Crystal  Symmetry  Case  Functional  Remark  Result
orthorhombic Cu$_{2}$Ti  No. 63  (010) surface, 4.5 Å thick film  GGA-PBEsol  -  mean distance to the nearest neighbour 2.479 Å; distance between the film's outermost nuclei 2.335 Å; shortest distance between two atoms 2.451 Å
BaCa2ZnSe4  Cmcm  Lu substituting for Ba, 25% Lu  HSE  doubtful  net spin moment of the cell 0.000 μB; largest spin moment on one atom 0.000 μB
orthorhombic Ag$_{2}$GeTe$_{3}$  No. 44  (100) surface, 8.9 Å thick film  r2SCAN+SOC  -  electron affinity 4.48 eV
monoclinic CaMg$_{2}$Zn$_{9}$  No. 12  Hg$_{Zn}$ (site 2 of 3), 1 out of 27  GGA-PBEsol  -  density of states within about 0.4 eV of the Fermi level 0.283 states/eV per atom
cubic InPd$_{2}$Zn  No. 225  -  DFT-LDA  -  volume 15.0 Å³/atom
monoclinic P$_{5}$Sb  No. 8  V$_{P}^{0}$ (site 2 of 5), 60-atom supercell, Sb-rich conditions  r2SCAN+rVV10  doubtful: it includes the strain energy of another functional's geometry  formation energy 1.34 eV
tetragonal CuGa$_{2}$PtY  No. 129  Zr$_{Y}$, 1 out of 6  vdW-DF2  -  density of states within about 0.4 eV of the Fermi level 0.539 states/eV per atom
trigonal Ba$_{3}$NbO$_{9}$Ti$_{2}$  No. 164  V$_{O}^{0}$ (next to 1 Nb and 1 Ti), 30-atom supercell  r²SCAN  -  density of states within about 0.4 eV of the Fermi level 0.297 states/eV per atom